Computed values

r2SCAN gives the neutral Cr vacancy in W5Si3-type Cr5Si3 (site 4b at 0 0.5 0.25, Cr-rich) a formation energy of 1.2 eV.